{"compound": "ruthenium replacing nickel at a Σ5 (310)[001] symmetrical tilt boundary in CsCl-structured NiAl", "system": "with 1.29 solute atoms per square nanometre", "method": "r²SCAN", "minimum Ru-Al distance [Å]": 2.57, "minimum Ru-Ni distance [Å]": 2.92, "GB expansion along the plane normal, referenced to the clean GB [Å]": 0.03}
{"compound": "amorphous InGaZnO4 of low density (5.24 g/cm³)", "system": "O atom (of a hydroxyl; neighbours In at 2.17 Å (which has 6 O), In at 2.17 Å (6 O); H at 0.973 Å; 0.97 Å from the defect) at interstitial H (charge +1; as a hydroxyl; nearest metals In at 2.4 Å, In at 2.6 Å, Ga at 2.9 Å, Ga at 3.0 Å and Zn at 3.2 Å)", "method": "LAK on r2SCAN geometries", "remark": "such values missed their lab check; a learned potential made the glass", "NQCC C_Q for ¹⁷O [MHz]": -6.10, "quadrupole asymmetry parameter η": 0.59}
{"compound": "rutile TiO2", "space_group": "P42/mnm", "system": "point defect Ru(i)", "method": "DD-RSH-CAM", "remark": "a lower state may be missing; less sure for a partly filled d or f shell; this method missed its lab check", "transition level (5+/4+) above E_v [eV]": 1.57, "transition level (5+/4+) below E_c [eV]": 2.50, "transition level (4+/3+) above E_v [eV]": 2.17, "transition level (4+/3+) below E_c [eV]": 1.90, "triple donor level (3+/2+) above E_v [eV]": 2.41, "triple donor level (3+/2+) below E_c [eV]": 1.67}
{"compound": "TaBr5(ads) → TaBr4(ads) + Br(ads) on Al-terminated Al3Ta(110)", "method": "rev-vdW-DF2", "remark": "this method missed its lab check; the program warned about an electronic state", "E_a from the adsorbed reactant [eV]": 0.13, "apparent activation energy relative to the gas-phase reactant [eV]": -2.23}
{"compound": "single vacancy on the (10-11) face of hexagonal close-packed ruthenium", "system": "in a larger cell of 144 sites, ideal cut, lowest-energy termination", "method": "PBEsol", "remark": "not checked against measurements", "formation energy relative to the bulk [eV]": 1.27}
{"compound": "the reaction CH3OH* + F* → CH3O* + HF* on Ir(211)", "method": "optB88-vdW//rev-vdW-DF2", "remark": "not checked against measurements", "surface reaction energy ΔE, each adsorbate in its own cell [eV]": 0.09}
{"compound": "H-covered Ge(001)-2×1", "system": "reaction SiH4(g) + H* → SiH3* + H2(g) (exchange with a surface group; the molecule's Si atom gives one of its own H atoms to the leaving group, and takes the surface's) at a surface Ge atom, 2.56 nm² cell", "method": "rev-vdW-DF2//r2SCAN+rVV10", "remark": "not checked against measurements", "forward reaction barrier from the adsorbed state [eV]": 2.29, "apparent barrier referenced to separated reactants [eV]": 2.10, "reverse activation barrier measured from the adsorbed final state [eV]": 2.44, "energetic span δE, max(E_j − E_i) with state j after state i, desorption included [eV]": 2.29}
{"compound": "tetragonal HfSiO4", "space_group": "I41/amd", "system": "point defect Al(Si)", "method": "HSE06", "nearest-neighbour Al–O distance, charge state 0 [Å]": 1.70, "aluminum displacement from the lattice site in the 0 charge state [Å]": 0.16, "nearest-neighbour Al–O distance, charge state -1 [Å]": 1.73, "aluminum displacement from the lattice site in the -1 charge state [Å]": 0.00}